Compound; Space group; Method; Remark; Formation energy [eV/atom]
In2NSb; R3m; PBE+D4; doubtful: it includes the strain energy of another functional's geometry; 0.2
Ge11Sn; Cm; MS2; doubtful: it includes the strain energy of another functional's geometry; 0.0